When MgHfAu₂Si₂ (magnesium hafnium gold silicide) in P6̄m2, #187 is calculated with PBEsol, the near-Fermi-level density of states (DOS, window half-width ≈ 0.2 eV) is 0.271 states/eV per atom, the Voigt–Reuss–Hill shear modulus is 69.36 GPa, the VRH Young's modulus is 176.2 GPa, the elastic stiffness constant C11 is 256.7 GPa, the elastic stiffness constant C12 is 120.8 GPa and the elastic stiffness constant C13 is 67.82 GPa.